First-principles data

1. wurtzite gallium nitride, Fe_Ga-In_Ga, overall spin moment 5 μB when the defect charge is 0, 4 μB when it is -1, metastable arrangement when it is -1: HSE06 + one-dimensional multiphonon theory (remark: such values missed their lab check badly, and real capture can be far faster) direct non-radiative multiphonon capture cross-section for electrons at 300 K, defect initially in charge state 0 2.7e-17 cm², direct non-radiative multiphonon capture cross-section for electrons at 150 K, defect initially in charge state 0 4e-17 cm², direct non-radiative multiphonon capture cross-section for electrons at 450 K, defect initially in charge state 0 2e-17 cm², direct multiphonon rate coefficient for electron capture at T = 300 K into the defect with initial charge q = 0 6.9e-10 cm³/s, activation energy of the electron capture cross-section near 300 K, charge state 0 -0.02 eV